Calculated properties

1. F₇LaV [P2₁/c, no. 14]: r²SCAN+U+rVV10 (remark: the magnetic order is undecided) maximum local magnetic moment 0.78 Bohr magnetons, magnetic polarization J 0.09 T, magnetic energy difference ΔE = E_other − E_FM (lowest-energy other order) 0.0 meV per magnetic atom